Relaxed structures from a DFT study of these cases:
- Si(NCO)4 adsorbed on a full inhibitor layer of aniline (bound by aniline → C6H6N* + ½ H2; 5.4 per nm²) on bare Cu(111)
- the reaction [C6H6N]* + Si(NCO)4 → NCO* + [C6H6N]Si(NCO)3 at a full inhibitor layer of aniline (bound by aniline → C6H6N* + ½ H2; 5.4 per nm²) on bare Cu(111)
- the reaction Si(NCO)4 → Si(NCO)3* + NCO* at a full inhibitor layer of aniline (bound by aniline → C6H6N* + ½ H2; 5.4 per nm²) on bare Cu(111)
- Si(NCO)4 adsorbed on a full inhibitor layer of aniline (bound by aniline → C6H6N* + ½ H2; 5.4 per nm²), less one molecule per cell, on bare Cu(111)
- the reaction [C6H6N]* + Si(NCO)4 → NCO* + [C6H6N]Si(NCO)3 at a full inhibitor layer of aniline (bound by aniline → C6H6N* + ½ H2; 5.4 per nm²), less one molecule per cell, on bare Cu(111)
- the reaction Si(NCO)4 → Si(NCO)3* + NCO* at a full inhibitor layer of aniline (bound by aniline → C6H6N* + ½ H2; 5.4 per nm²), less one molecule per cell, on bare Cu(111)

They can include metastable forms and reference structures, such as a clean host or a free molecule. Learned potentials proposed many of the starting structures, and made any amorphous part.

A slab (C43Cu108H42N8O), relaxed in r2SCAN+rVV10 with the first 54 atoms held:
202
Lattice="13.0813 0 0 -6.5407 11.3288 0 0 0 32.5" pbc="T T F"
Cu 2.907 0 6
Cu 7.267 0 6
Cu 11.628 0 6
Cu 0.727 1.259 6
Cu 5.087 1.259 6
Cu 9.448 1.259 6
Cu -1.454 2.518 6
Cu 2.907 2.518 6
Cu 7.267 2.518 6
Cu 0.727 3.776 6
Cu 5.087 3.776 6
Cu 9.448 3.776 6
Cu -1.454 5.035 6
Cu 2.907 5.035 6
Cu 7.267 5.035 6
Cu -3.634 6.294 6
Cu 0.727 6.294 6
Cu 5.087 6.294 6
Cu -1.454 7.553 6
Cu 2.907 7.553 6
Cu 7.267 7.553 6
Cu -3.634 8.811 6
Cu 0.727 8.811 6
Cu 5.087 8.811 6
Cu -5.814 10.07 6
Cu -1.453 10.07 6
Cu 2.907 10.07 6
Cu 1.454 0 8.056
Cu 5.814 0 8.056
Cu 10.174 0 8.056
Cu -0.727 1.259 8.056
Cu 3.634 1.259 8.056
Cu 7.994 1.259 8.056
Cu 1.454 2.518 8.056
Cu 5.814 2.518 8.056
Cu 10.174 2.518 8.056
Cu -0.727 3.776 8.056
Cu 3.634 3.776 8.056
Cu 7.994 3.776 8.056
Cu -2.907 5.035 8.056
Cu 1.454 5.035 8.056
Cu 5.814 5.035 8.056
Cu -0.727 6.294 8.056
Cu 3.634 6.294 8.056
Cu 7.994 6.294 8.056
Cu -2.907 7.553 8.056
Cu 1.454 7.553 8.056
Cu 5.814 7.553 8.056
Cu -5.087 8.811 8.056
Cu -0.727 8.811 8.056
Cu 3.634 8.811 8.056
Cu -2.907 10.07 8.056
Cu 1.454 10.07 8.056
Cu 5.814 10.07 8.056
Cu 8.682 0.014 10.059
Cu 6.515 1.229 10.075
Cu 10.898 1.259 10.089
Cu 4.35 2.493 10.102
Cu 8.715 2.535 10.088
Cu 2.186 3.767 10.114
Cu 6.489 3.76 10.104
Cu 10.9 3.756 10.095
Cu 0.016 5.031 10.076
Cu 4.322 5.001 10.147
Cu -2.214 6.293 10.1
Cu 2.184 6.307 10.124
Cu 6.557 6.279 10.097
Cu 0.011 7.53 10.118
Cu 4.357 7.536 10.084
Cu 8.714 7.534 10.106
Cu -2.154 8.809 10.071
Cu 2.154 8.794 10.084
Cu 4.377 10.032 10.067
Cu -4.355 10.078 10.081
Cu -0.027 10.053 10.076
Cu -6.527 11.318 10.092
Cu 2.189 1.271 10.167
Cu -0.011 2.466 10.152
Cu 8.754 5.009 10.15
Cu 6.531 8.748 10.161
Cu -2.214 11.282 10.176
Cu -1.432 5.073 12.033
Cu -3.556 8.864 12.005
Cu 2.884 10.158 11.975
Cu 7.214 0.004 12.148
Cu 5.083 1.226 12.076
Cu 9.411 1.23 12.074
Cu 7.257 2.464 12.075
Cu 0.711 3.753 12.068
Cu 7.267 4.943 12.069
Cu 5.115 6.251 12.062
Cu -1.468 7.54 12.078
Cu 2.969 7.661 12.129
Cu 0.702 8.818 12.137
Cu 7.274 10.004 12.063
Cu 5.083 11.32 12.052
Cu -1.445 2.526 12.204
Cu 2.968 2.59 12.2
Cu 2.825 5.144 12.187
Cu 0.682 6.327 12.239
Cu 5.14 8.796 12.236
Cu 2.861 0.004 12.252
Cu 0.704 1.221 12.268
Cu 5.123 3.744 12.282
Cu 9.434 3.696 12.253
Cu -3.599 6.289 12.256
Cu 7.299 7.449 12.281
H -1.123 9.89 13.305
N -0.127 10.083 13.427
N 10.73 3.278 13.799
N 1.831 5.902 13.819
N 3.845 8.548 13.758
N 1.797 0.654 13.864
N 3.965 3.325 13.876
N 8.486 6.941 13.876
H 3.389 9.445 13.941
H 7.279 4.501 14.044
H 7.146 9.524 14.006
H 3.532 4.216 14.118
H -2.196 4.257 14.051
H 2.284 6.772 14.09
H 11.401 0.687 14.217
H 2.245 1.505 14.198
H 0.722 3.442 14.174
H -4.197 7.823 14.193
H 4.948 0.829 14.281
H 5.126 6.22 14.386
H 8.054 0.437 14.649
C 0.226 10.049 14.787
C 10.729 2.576 15.019
C 7.661 4.904 14.988
C 1.365 5.331 15.016
C 8.296 6.151 15.021
C 4.131 8.029 15.032
C -5.692 9.992 14.967
C -5.104 11.258 15.013
C 11.114 1.234 15.118
C 4.216 2.681 15.094
C 0.821 4.046 15.082
C 4.698 1.383 15.188
C 4.787 6.815 15.238
H -0.934 8.293 15.241
C 1.097 11.009 15.311
C -0.301 9.075 15.653
H 6.643 8.309 16.046
H 3.222 9.703 16
H 6.984 3.186 16.069
C 7.471 4.156 16.14
H 10.199 4.321 16.142
C 7.088 9.29 16.123
C 10.458 3.271 16.203
H 3.502 4.364 16.245
C 1.484 6.057 16.21
H 1.899 7.057 16.181
C 3.737 8.766 16.156
C 1.677 0.476 16.28
H 2.104 1.467 16.349
H 0.022 2.502 16.321
C 3.887 3.354 16.3
C 0.431 3.502 16.295
C 8.748 6.608 16.271
H -3.823 7.565 16.328
C 11.263 0.631 16.359
C 4.757 0.716 16.429
H 5.097 10.947 16.411
H -1.697 10.963 16.424
C 5.045 6.378 16.53
H 5.573 5.449 16.674
C 1.393 11.038 16.675
H 8.688 0.398 17.04
C -0.006 9.098 17.009
C 10.564 2.654 17.438
C 7.871 4.648 17.378
C 1.099 5.505 17.423
C 8.514 5.879 17.429
C 3.999 8.327 17.442
C 7.356 9.836 17.373
C -5.169 11.108 17.439
C 10.982 1.331 17.529
C 4.003 2.747 17.525
C 0.572 4.221 17.476
C 0.827 10.084 17.537
Cu 6.435 1.075 17.605
C 4.411 1.399 17.62
C 4.658 7.12 17.639
H -0.422 8.335 17.655
H 10.349 3.215 18.34
H 7.702 4.058 18.27
H 1.221 6.089 18.329
H 3.69 8.936 18.284
H 7.115 9.281 18.272
H 1.566 0.243 18.399
H 3.724 3.291 18.419
H 0.261 3.783 18.417
H 8.854 6.274 18.38
H 4.244 0.85 18.542
H 11.1 0.863 18.499
H 4.879 6.76 18.637
H 1.081 10.091 18.59
N 7.464 1.732 18.996
C 8.406 1.847 19.717
O 9.337 1.999 20.444

A molecule (C9H6N4O3Si), relaxed in r2SCAN+rVV10:
23
C9H6N4O3Si
N -0.907 0.594 0.072
C -0.27 -0.116 -0.951
C 0.912 -0.824 -0.715
C 1.528 -1.519 -1.747
C 0.983 -1.525 -3.024
C -0.194 -0.824 -3.26
C -0.816 -0.125 -2.238
H -1.755 1.06 -0.212
H 1.355 -0.838 0.275
H 2.443 -2.061 -1.544
H 1.467 -2.07 -3.824
H -0.633 -0.818 -4.25
H -1.733 0.421 -2.431
Si -0.423 0.797 1.687
O -2.522 2.878 4.26
C -2.05 2.332 3.348
N -1.616 1.794 2.363
O 2.961 2.633 0.901
C 2.031 2.084 1.335
N 1.103 1.516 1.845
O -0.913 -2.923 2.877
C -0.638 -1.807 2.687
N -0.312 -0.659 2.547

A slab (C46Cu108H42N11O4Si), relaxed in r2SCAN+rVV10 with the first 54 atoms held:
212
Lattice="13.0813 0 0 -6.5407 11.3288 0 0 0 32.5" pbc="T T F"
Cu 2.907 0 6
Cu 7.267 0 6
Cu 11.628 0 6
Cu 0.727 1.259 6
Cu 5.087 1.259 6
Cu 9.448 1.259 6
Cu -1.454 2.518 6
Cu 2.907 2.518 6
Cu 7.267 2.518 6
Cu 0.727 3.776 6
Cu 5.087 3.776 6
Cu 9.448 3.776 6
Cu -1.454 5.035 6
Cu 2.907 5.035 6
Cu 7.267 5.035 6
Cu -3.634 6.294 6
Cu 0.727 6.294 6
Cu 5.087 6.294 6
Cu -1.454 7.553 6
Cu 2.907 7.553 6
Cu 7.267 7.553 6
Cu -3.634 8.811 6
Cu 0.727 8.811 6
Cu 5.087 8.811 6
Cu -5.814 10.07 6
Cu -1.453 10.07 6
Cu 2.907 10.07 6
Cu 1.454 0 8.056
Cu 5.814 0 8.056
Cu 10.174 0 8.056
Cu -0.727 1.259 8.056
Cu 3.634 1.259 8.056
Cu 7.994 1.259 8.056
Cu 1.454 2.518 8.056
Cu 5.814 2.518 8.056
Cu 10.174 2.518 8.056
Cu -0.727 3.776 8.056
Cu 3.634 3.776 8.056
Cu 7.994 3.776 8.056
Cu -2.907 5.035 8.056
Cu 1.454 5.035 8.056
Cu 5.814 5.035 8.056
Cu -0.727 6.294 8.056
Cu 3.634 6.294 8.056
Cu 7.994 6.294 8.056
Cu -2.907 7.553 8.056
Cu 1.454 7.553 8.056
Cu 5.814 7.553 8.056
Cu -5.087 8.811 8.056
Cu -0.727 8.811 8.056
Cu 3.634 8.811 8.056
Cu -2.907 10.07 8.056
Cu 1.454 10.07 8.056
Cu 5.814 10.07 8.056
Cu 6.533 1.208 10.097
Cu 10.892 1.232 10.073
Cu 2.174 1.279 10.137
Cu -0.002 2.476 10.111
Cu 4.345 2.5 10.089
Cu 8.711 2.514 10.063
Cu 6.487 3.748 10.097
Cu 2.175 3.777 10.114
Cu 10.905 3.754 10.072
Cu 4.319 5 10.139
Cu 8.729 5.03 10.09
Cu 0.005 5.054 10.093
Cu -2.216 6.281 10.108
Cu 2.187 6.315 10.13
Cu 6.551 6.28 10.087
Cu 4.361 7.537 10.081
Cu -2.185 8.79 10.081
Cu 2.172 8.8 10.094
Cu -0.033 10.047 10.146
Cu 4.386 10.033 10.077
Cu -4.354 10.056 10.112
Cu -6.523 11.318 10.098
Cu -2.225 11.302 10.128
Cu 2.144 11.326 10.07
Cu -4.357 7.554 10.16
Cu 0.027 7.551 10.151
Cu 6.536 8.745 10.164
Cu 7.252 4.94 12.037
Cu 2.93 10.157 11.997
Cu 11.623 0.003 12.087
Cu 5.098 1.214 12.064
Cu 9.449 1.267 12.09
Cu 7.282 2.457 12.061
Cu 11.599 2.489 12.12
Cu 0.67 3.737 12.065
Cu 9.462 3.725 12.094
Cu -1.479 4.985 12.086
Cu 5.111 6.235 12.051
Cu -1.432 7.493 12.065
Cu 3.006 7.636 12.145
Cu 7.251 10.011 12.07
Cu 2.817 0.084 12.19
Cu 2.957 2.601 12.174
Cu 2.811 5.125 12.186
Cu 9.46 6.239 12.242
Cu -3.604 8.809 12.181
Cu 0.79 8.816 12.221
Cu 5.147 8.796 12.239
Cu -1.52 10.032 12.165
Cu 0.712 11.32 12.246
Cu 0.668 1.249 12.27
Cu 5.116 3.729 12.26
Cu 0.688 6.294 12.25
Cu 7.29 7.426 12.296
N 3.961 3.306 13.848
H 7.767 4.137 13.803
N 3.948 8.413 13.794
N -2.605 9.495 13.818
N 0.683 10.132 13.837
N 1.813 0.762 13.854
N 1.807 5.874 13.852
N 8.434 6.772 13.897
H 7.329 9.576 14.038
H 0.297 3.631 14.145
H 3.469 4.159 14.113
H 5.209 6.01 14.14
H 2.316 6.714 14.122
H -1.563 6.983 14.077
H 3.484 9.279 14.069
H -0.226 9.756 14.106
H -3.039 10.369 14.115
H 5.498 1.074 14.205
H 2.25 1.627 14.166
H 9.024 0.748 14.336
H -4.307 7.652 14.279
C 7.993 4.53 14.803
C 1.417 0.078 15.015
C 1.351 5.296 15.044
C 8.331 5.876 14.971
C -1.709 7.533 15.013
C 4.368 7.817 14.995
C -2.255 8.821 15.001
C -5.633 10.106 14.989
C 1.363 10.375 15.041
C 5.122 1.54 15.122
C 4.34 2.696 15.055
C 0.583 4.127 15.077
C 4.987 6.568 15.056
C 8.802 0.111 15.193
H 7.644 2.613 15.681
C 7.925 3.642 15.864
H 6.778 8.409 16.094
H 0.387 8.759 16.076
H 3.305 4.154 16.248
H -1.048 5.872 16.176
C -1.41 6.889 16.203
C 4.154 8.5 16.198
C -2.482 9.44 16.241
C 7.135 9.428 16.155
H 3.751 9.5 16.161
C 1.059 9.603 16.177
C 1.581 0.682 16.27
C 5.477 0.992 16.347
H 1.991 1.681 16.323
H -0.464 2.691 16.27
C 3.917 3.263 16.268
C 0.146 3.587 16.279
H 5.842 5.055 16.293
C 1.677 5.898 16.272
C 5.349 6.015 16.274
C 8.594 6.301 16.283
H 2.267 6.808 16.276
H -2.928 10.426 16.266
H 6.086 0.101 16.375
C 9.339 0.424 16.436
H 10.02 1.263 16.521
H -4.222 7.336 16.461
C 8.193 4.081 17.155
C 1.242 0.014 17.437
C 8.529 5.417 17.35
C -1.602 7.531 17.422
C 4.481 7.931 17.417
C -2.144 8.811 17.43
C 1.574 9.935 17.418
C -5.79 10.043 17.392
C 5.059 1.572 17.539
C 4.275 2.717 17.489
C 0.496 4.18 17.489
C 1.268 5.338 17.471
C 5.078 6.678 17.467
C 2.444 11.015 17.562
H 8.115 3.394 17.988
H 8.743 5.788 18.347
H -1.354 7.025 18.348
H 4.287 8.488 18.328
H 1.305 9.325 18.274
H 7.038 9.509 18.3
H 1.379 0.518 18.388
H 3.92 3.195 18.397
H 0.164 3.746 18.422
H 1.552 5.822 18.4
H 5.347 6.225 18.413
H -2.319 9.329 18.366
H 5.337 1.124 18.487
H 2.867 11.25 18.531
O 11.201 2.181 18.673
C 10.32 2.286 19.425
N 9.447 2.428 20.235
O -0.515 10.076 20.302
O 4.988 4.657 20.444
N 6.821 3.167 20.453
C 5.888 3.918 20.466
C 0.206 10.964 20.517
N 7.534 0.512 20.744
Si 7.997 2.107 21.022
N 8.204 2.318 22.681
C 8.751 2.767 23.651
O 9.241 3.175 24.624

A slab (C46Cu108H42N11O4Si), relaxed in r2SCAN+rVV10 with the first 54 atoms held:
212
Lattice="13.0813 0 0 -6.5407 11.3288 0 0 0 32.5" pbc="T T F"
Cu 2.907 0 6
Cu 7.267 0 6
Cu 11.628 0 6
Cu 0.727 1.259 6
Cu 5.087 1.259 6
Cu 9.448 1.259 6
Cu -1.454 2.518 6
Cu 2.907 2.518 6
Cu 7.267 2.518 6
Cu 0.727 3.776 6
Cu 5.087 3.776 6
Cu 9.448 3.776 6
Cu -1.454 5.035 6
Cu 2.907 5.035 6
Cu 7.267 5.035 6
Cu -3.634 6.294 6
Cu 0.727 6.294 6
Cu 5.087 6.294 6
Cu -1.454 7.553 6
Cu 2.907 7.553 6
Cu 7.267 7.553 6
Cu -3.634 8.811 6
Cu 0.727 8.811 6
Cu 5.087 8.811 6
Cu -5.814 10.07 6
Cu -1.453 10.07 6
Cu 2.907 10.07 6
Cu 1.454 0 8.056
Cu 5.814 0 8.056
Cu 10.174 0 8.056
Cu -0.727 1.259 8.056
Cu 3.634 1.259 8.056
Cu 7.994 1.259 8.056
Cu 1.454 2.518 8.056
Cu 5.814 2.518 8.056
Cu 10.174 2.518 8.056
Cu -0.727 3.776 8.056
Cu 3.634 3.776 8.056
Cu 7.994 3.776 8.056
Cu -2.907 5.035 8.056
Cu 1.454 5.035 8.056
Cu 5.814 5.035 8.056
Cu -0.727 6.294 8.056
Cu 3.634 6.294 8.056
Cu 7.994 6.294 8.056
Cu -2.907 7.553 8.056
Cu 1.454 7.553 8.056
Cu 5.814 7.553 8.056
Cu -5.087 8.811 8.056
Cu -0.727 8.811 8.056
Cu 3.634 8.811 8.056
Cu -2.907 10.07 8.056
Cu 1.454 10.07 8.056
Cu 5.814 10.07 8.056
Cu 6.537 1.203 10.095
Cu 10.893 1.224 10.065
Cu 2.171 1.274 10.119
Cu -0.005 2.477 10.098
Cu 4.348 2.494 10.083
Cu 8.712 2.51 10.058
Cu 6.489 3.748 10.093
Cu 2.171 3.771 10.104
Cu 10.903 3.756 10.064
Cu 4.315 4.995 10.13
Cu 8.728 5.032 10.085
Cu 0.006 5.053 10.082
Cu -2.214 6.285 10.102
Cu 2.185 6.309 10.129
Cu 6.552 6.278 10.086
Cu 4.356 7.533 10.083
Cu -2.185 8.794 10.075
Cu 2.171 8.794 10.103
Cu -0.027 10.047 10.149
Cu 4.384 10.023 10.086
Cu -4.363 10.055 10.11
Cu -6.526 11.313 10.098
Cu -2.227 11.301 10.123
Cu 2.15 11.319 10.069
Cu -4.359 7.557 10.156
Cu 0.028 7.553 10.152
Cu 6.528 8.74 10.165
Cu 0.666 3.736 12.05
Cu 7.255 4.933 12.039
Cu 5.107 6.222 12.034
Cu 2.937 10.138 12.007
Cu 5.103 1.205 12.06
Cu 9.453 1.264 12.08
Cu 7.284 2.462 12.054
Cu 11.592 2.486 12.097
Cu 2.948 2.582 12.148
Cu 9.464 3.729 12.08
Cu -1.48 4.997 12.066
Cu -1.433 7.506 12.063
Cu 7.226 9.995 12.074
Cu 5.078 11.319 12.088
Cu 2.795 0.087 12.169
Cu 0.661 1.263 12.241
Cu 5.112 3.724 12.243
Cu 2.791 5.101 12.178
Cu -3.609 6.256 12.229
Cu 0.685 6.31 12.24
Cu 2.989 7.609 12.156
Cu -3.597 8.822 12.168
Cu 0.787 8.826 12.246
Cu -1.505 10.041 12.156
Cu 7.296 7.411 12.292
Cu 5.133 8.765 12.271
Cu 0.733 11.328 12.257
N 1.792 0.756 13.836
N 3.97 3.265 13.813
H 8.219 4.093 13.806
N 3.972 8.247 13.83
N -2.615 9.595 13.792
N 1.689 5.807 13.872
N 8.489 6.783 13.897
N 0.734 10.156 13.86
H -0.29 3.949 14.01
H 5.24 5.817 14.004
H -5.416 9.482 13.951
H -3.053 10.484 14.036
H 3.391 4.056 14.097
H -0.198 9.86 14.147
H 2.201 1.612 14.202
H 2.278 6.573 14.188
H -1.559 7.12 14.212
H 3.53 9.103 14.159
H 9.383 0.482 14.286
H 6.129 1.672 14.271
H -4.279 7.676 14.27
C 8.312 4.512 14.817
C -5.674 10.056 14.848
C 1.202 0.081 14.916
C 4.331 2.611 15.007
C 0.124 4.257 14.974
C 1.13 5.23 15.021
C 8.439 5.895 14.983
C 4.973 6.289 14.956
C 4.343 7.536 14.984
C -2.288 8.995 15.018
C 1.454 10.345 15.049
C 5.472 1.811 15.13
C -1.743 7.709 15.115
C 2.518 11.252 15.164
H 8.225 2.57 15.701
H 6.654 8.327 15.85
C 8.312 3.633 15.887
C 6.871 9.383 15.934
C 0.966 0.744 16.128
H -1.202 2.974 16.055
H 2.68 3.46 16.083
C -0.407 3.708 16.134
H 5.812 4.666 16.066
C 5.306 5.622 16.125
H 0.252 8.935 16.142
H 1.208 1.792 16.207
C 3.552 2.822 16.155
C 4.079 8.094 16.242
C -2.535 9.698 16.212
C 1.048 9.664 16.212
H -2.957 10.696 16.161
C 1.577 5.636 16.29
C 8.562 6.366 16.3
H 3.643 9.078 16.287
C 9.657 0.176 16.395
H 6.731 0.689 16.445
C 5.825 1.271 16.359
H -1.104 6.13 16.397
H 2.345 6.396 16.361
C -1.477 7.141 16.351
H 10.479 0.881 16.453
H 8.686 7.429 16.474
C 6.65 10.053 17.132
C 0.429 0.075 17.217
C 8.418 4.12 17.185
C 3.898 2.269 17.376
C 0.068 4.097 17.383
C 1.064 5.069 17.446
C 8.546 5.492 17.377
C 5.016 6.18 17.364
C 4.403 7.426 17.412
C -2.24 9.135 17.444
C 1.63 9.936 17.438
C 5.044 1.491 17.489
C -1.708 7.852 17.525
C 2.665 10.864 17.545
H 8.389 3.441 18.029
H 6.233 9.524 17.98
H 0.253 0.623 18.136
H 3.266 2.46 18.236
H -0.346 3.663 18.284
H 5.275 5.652 18.272
H 1.284 9.389 18.308
H -2.434 9.706 18.344
H 5.331 1.054 18.437
H 1.448 5.399 18.406
H 8.638 5.898 18.379
H 4.175 7.893 18.364
H -1.489 7.403 18.486
H 3.144 11.049 18.498
O 11.101 1.959 19.118
C 10.107 2.077 19.713
O 4.399 4.107 20.244
C 5.436 3.59 20.35
N 7.056 0.394 20.447
N 9.107 2.237 20.351
N 6.533 3.11 20.441
O -0.434 9.559 20.454
C 0.03 10.627 20.473
Si 7.58 1.902 20.972
N 7.647 1.889 22.659
C 8.007 2.359 23.704
O 8.325 2.765 24.747

A slab (C46Cu108H42N11O4Si), relaxed in r2SCAN+rVV10 with the first 54 atoms held:
212
Lattice="13.0813 0 0 -6.5407 11.3288 0 0 0 32.5" pbc="T T F"
Cu 2.907 0 6
Cu 7.267 0 6
Cu 11.628 0 6
Cu 0.727 1.259 6
Cu 5.087 1.259 6
Cu 9.448 1.259 6
Cu -1.454 2.518 6
Cu 2.907 2.518 6
Cu 7.267 2.518 6
Cu 0.727 3.776 6
Cu 5.087 3.776 6
Cu 9.448 3.776 6
Cu -1.454 5.035 6
Cu 2.907 5.035 6
Cu 7.267 5.035 6
Cu -3.634 6.294 6
Cu 0.727 6.294 6
Cu 5.087 6.294 6
Cu -1.454 7.553 6
Cu 2.907 7.553 6
Cu 7.267 7.553 6
Cu -3.634 8.811 6
Cu 0.727 8.811 6
Cu 5.087 8.811 6
Cu -5.814 10.07 6
Cu -1.453 10.07 6
Cu 2.907 10.07 6
Cu 1.454 0 8.056
Cu 5.814 0 8.056
Cu 10.174 0 8.056
Cu -0.727 1.259 8.056
Cu 3.634 1.259 8.056
Cu 7.994 1.259 8.056
Cu 1.454 2.518 8.056
Cu 5.814 2.518 8.056
Cu 10.174 2.518 8.056
Cu -0.727 3.776 8.056
Cu 3.634 3.776 8.056
Cu 7.994 3.776 8.056
Cu -2.907 5.035 8.056
Cu 1.454 5.035 8.056
Cu 5.814 5.035 8.056
Cu -0.727 6.294 8.056
Cu 3.634 6.294 8.056
Cu 7.994 6.294 8.056
Cu -2.907 7.553 8.056
Cu 1.454 7.553 8.056
Cu 5.814 7.553 8.056
Cu -5.087 8.811 8.056
Cu -0.727 8.811 8.056
Cu 3.634 8.811 8.056
Cu -2.907 10.07 8.056
Cu 1.454 10.07 8.056
Cu 5.814 10.07 8.056
Cu 8.71 2.502 10.042
Cu 6.534 1.222 10.1
Cu 2.172 1.285 10.137
Cu 10.896 1.272 10.103
Cu 4.345 2.506 10.083
Cu -2.151 3.775 10.106
Cu 2.169 3.784 10.111
Cu 6.49 3.756 10.113
Cu -0.018 5.048 10.127
Cu 4.317 5.005 10.137
Cu 8.721 5.022 10.055
Cu -2.179 6.253 10.09
Cu 2.183 6.317 10.13
Cu 6.559 6.273 10.104
Cu -4.355 7.542 10.15
Cu 0.02 7.536 10.136
Cu 4.366 7.539 10.087
Cu -2.192 8.78 10.077
Cu 2.172 8.799 10.085
Cu -0.044 10.046 10.129
Cu 4.389 10.043 10.073
Cu -4.351 10.054 10.121
Cu -6.52 11.327 10.095
Cu -2.227 11.303 10.123
Cu 2.139 11.32 10.062
Cu -0.027 2.485 10.161
Cu 6.537 8.749 10.162
Cu 9.414 3.723 12
Cu -1.451 7.467 12.033
Cu 2.917 10.161 11.985
Cu 11.625 0.011 12.074
Cu 5.087 1.217 12.058
Cu 9.411 1.248 12.066
Cu 7.276 2.454 12.102
Cu 0.701 3.749 12.064
Cu 7.322 4.929 12.114
Cu 5.128 6.233 12.056
Cu 9.489 6.156 12.101
Cu -1.588 10.023 12.149
Cu 7.252 10.03 12.068
Cu 2.815 0.083 12.194
Cu 11.571 2.549 12.233
Cu 2.987 2.624 12.163
Cu 5.145 3.751 12.247
Cu 2.825 5.157 12.189
Cu 0.679 6.286 12.218
Cu 3.025 7.653 12.15
Cu -3.639 8.73 12.193
Cu 0.771 8.789 12.174
Cu 5.144 8.811 12.243
Cu 0.672 11.301 12.221
Cu 0.68 1.266 12.28
Cu 7.298 7.421 12.266
N 4.008 3.353 13.848
N 1.787 5.934 13.84
N 3.895 8.527 13.812
N -2.691 9.353 13.834
N 0.536 10.056 13.76
N 1.851 0.828 13.864
H -1.934 6.731 13.896
H 3.45 9.426 14.003
H -0.376 9.653 13.979
H 2.359 1.668 14.134
H 3.507 4.202 14.107
H 2.209 6.832 14.075
H 5.432 1.047 14.222
N 10.802 3.014 14.207
H 0.642 3.515 14.22
H 6.826 4.742 14.225
N 7.761 7.295 14.158
H 6.821 9.974 14.161
H -3.073 10.229 14.185
Cu 9.201 4.058 14.358
H 4.981 6.119 14.403
H 8.566 0.838 14.482
H 8.03 8.222 14.489
C 11.176 2.059 14.855
C -1.9 7.258 14.862
C -2.312 8.598 14.949
C 7.585 5.007 14.971
C 1.131 10.287 15.011
C 1.532 0.162 15.054
C 5.134 1.572 15.134
C 4.422 2.774 15.056
C 0.876 4.065 15.137
C 1.449 5.337 15.058
C 7.919 6.423 15.116
C 4.244 8.028 15.074
C -5.79 10.336 15.083
C 8.393 0.123 15.285
C 4.796 6.759 15.267
O 11.581 1.131 15.455
H 0.347 8.475 15.849
H -1.199 5.513 15.884
H 7.379 3.117 15.957
C 7.84 4.101 16.019
C -1.506 6.548 15.987
C 0.879 9.394 16.063
H 3.667 9.835 16.07
H 3.498 4.314 16.233
H 2.155 6.999 16.232
C 4.026 8.825 16.208
C -2.349 9.179 16.229
C 2.011 0.65 16.28
H 2.604 1.552 16.29
C 4.075 3.4 16.265
C 1.714 6.011 16.264
H 6.444 8.78 16.263
C 7.03 9.684 16.277
H -2.693 10.202 16.328
H 5.979 0.075 16.405
C 5.459 1.02 16.366
H 0.192 2.482 16.39
C 0.602 3.481 16.365
C 8.386 6.855 16.404
C 5.112 6.32 16.544
H -4.437 7.897 16.514
C 8.779 0.414 16.585
H 5.544 5.338 16.664
H 9.312 1.334 16.774
C -1.522 7.152 17.241
C 8.152 4.597 17.404
C -1.959 8.468 17.352
C 1.261 9.695 17.358
C 1.723 0.012 17.475
C 4.425 2.86 17.492
C 1.438 5.425 17.488
C 8.455 6.046 17.464
C 4.303 8.363 17.482
C -5.572 10.176 17.485
C 5.114 1.654 17.555
C 0.886 4.151 17.552
C 1.934 10.881 17.633
C 4.854 7.101 17.664
N 10.651 2.989 17.851
H 7.199 4.444 17.961
H -1.184 6.602 18.111
C 11.435 2.151 18.246
H 1.037 8.993 18.153
H -1.989 8.956 18.321
H 4.117 9.013 18.33
H 2.099 0.436 18.4
H 4.12 3.375 18.398
H 1.668 5.972 18.396
H 8.731 6.47 18.422
H 7.279 9.662 18.411
H 5.35 1.192 18.506
H 0.7 3.676 18.508
O 12.212 1.361 18.588
Si 9.263 3.647 18.583
H 2.242 11.115 18.644
H 5.092 6.733 18.656
N 8.384 2.402 19.317
N 9.734 4.696 19.846
C 7.573 1.808 19.967
C -2.474 5.399 20.283
O 6.809 1.189 20.593
O -1.668 6.093 20.758
